PdY (Cmcm), under uniaxial strain of -2.4% in the [010] direction / MACE-MPA-0 (machine-learned potential) / lowest Γ-point phonon frequency excluding acoustic modes (imaginary reported as negative): 90.27 cm^-1